crystal & system & method & remark & log10 of the reaction probability per collision from the gas (300 °C, if the layer doesn't block it) \\
\hline
conversion of adsorbed H2O to adsorbed OH plus adsorbed hydrogen on Ru(0001) covered beforehand by 1.3 DMPD per nm² & 1.59 nm² cell, dmpd: 2,4-dimethylpentadienyl & harmonic transition-state theory on r2SCAN+rVV10//rev-vdW-DF2 & the same calculation in rev-vdW-DF2 missed its lab check on clean surfaces' barriers; any barrier to entering the layer is left out & -1.8 \\